Computed values

We ran OFR2 on neutral As(Ga) (site 5 of 5) in Ga₅AlN₅As (Cm) (supercell size: 36 atoms, reference: pure elements) (remark: doubtful: it includes the strain energy of another functional's geometry) and found that its formation energy is 2.74 eV.
When a film, in (001) orientation, of Sc₂NiAl₄Si₂ (about 9 Å thick, orientation given in the ordered crystal's axes, with lutetium in place of the outermost scandium) is calculated with DFT-r2SCAN, the density of states N(E) averaged over approximately EF ± 0.2 eV is 0.541 states/eV per atom.
When a neutral Si vacancy (site 1 of 2) in NpSi3 (P4/mmm) (32-atom cell, Si-rich) is calculated with DFT-PBEsol, the formation energy is 1.99 eV.
We ran DFT-PBEsol on a film, in (010) orientation, of ytterbium fluoride (YbF₃) (~10 Å thick) (remark: 4f levels left out) and found that its ionization potential is 9.25 eV.
When a (0 0 1)-oriented surface of Co₂Ni (I4₁/amd) (20.7 Å slab) is calculated with DFT-PBEsol, the avg. NN distance rNN is 2.423 angstrom, the height difference between the highest and lowest nuclei in the film is 18.85 angstrom and the closest atom–atom distance is 2.390 angstrom.
When the (010) surface of Ga2AlPAs2 (Imm2) (11.9 Å film) is calculated with DFT-HSE06, the calculated lowest direct band-gap energy E_dir is 2.210 eV.
When Ti substituting for Mn in MnFeIr2Co2Ga2 (P-4m2) (1 in 4) is calculated with DFT-PBEsol, the density of states N(E) averaged over approximately EF ± 0.4 eV is 0.476 states/eV per atom, the degree of spin polarisation around EF is 11.66 %, the M_tot per cell is 32.95 μ_B and the max. atomic spin moment ms is 3.205 μ_B.
When neutral Znᵢ in Mg₃Cd₃Zn₂S₈ (P4̄) (periodic cell with 32 atoms) is calculated with DD-r2SCANH, the calculated maximum gap around the Fermi energy is 1.639 eV and the calculated electronic gap between occupied and empty levels is 1.633 eV.
We ran vdW-DF on RbKAgAs (P21/m) and found that its average electron effective mass is 0.30 m₀.
We ran DFT-r2SCAN on a (1 0 1)-oriented surface of SnGeSe₄ (P4̄2c) (5.0 Å slab) and found that its calculated lowest direct band-gap energy E_dir is 1.861 eV.
When a neutral Pd vacancy (next to 2 Ca and 10 Pd) in CaPd7 (Fm-3m) (32-atom cell) is calculated with optB86b-vdW, the density of states N(E) averaged over approximately EF ± 0.4 eV is 1.157 states/eV per atom.
When the (11-20) surface of CoAu2AgIn (P3m1) (8.7 Å film) is calculated with DFT-r2SCAN, the avg. NN distance rNN is 2.656 angstrom, the height difference between the highest and lowest nuclei in the film is 6.882 angstrom and the closest atom–atom distance is 2.584 angstrom.
We ran HISS on a (0 0 1)-oriented surface of americium(II) iodide (AmI₂) (P2₁/c) (15.2 Å slab) and found that its calculated band gap Eg is 2.84 eV.
We ran DFT-PBEsol on neutral Vac(V) (site 2 of 2) in V₃GaN (Cmcm) (supercell size: 30 atoms, reference: pure elements) and found that its formation energy is 2.18 eV.
When Br(Cl) in Ba₄As₂ClI (P2/m) (1 in every 4 substituted) is calculated with DFT-HSE06, the energy of substitution is 0.19 eV.
When neutral Hᵢ in SrCa₂CuF₈ (P1̄) (periodic cell with 36 atoms) is calculated with DFT-PBEsol, the M_tot per cell is 2 μ_B and the max. atomic spin moment ms is 0.566 μ_B.